Calculated properties

According to PET-MAD-S 1.6 (machine-learned potential), Ag₄CuAl₅ [P-6m2, #187] (-0.75% strain applied along the [0001] axis) has an energy relative to the unstrained cell of 0.338 meV/atom and a uniaxial stress, positive in tension of -0.857 GPa.